First-principles data

Task: estimate the r²SCAN result for a Zn atom (bonded to 4 O; 2.69 Å from the defect) at interstitial H (charge +1; as a hydroxyl; nearest metals Ga at 2.4 Å, Zn at 2.7 Å, Zn at 2.9 Å, Zn at 2.9 Å and Ga at 3.1 Å) in amorphous InGaZnO4 of low density (5.24 g/cm³) (remark: such values missed their lab check; a learned potential made the glass).
Answer: C_Q(⁶⁷Zn) 30.3 MHz and η (EFG) 0.63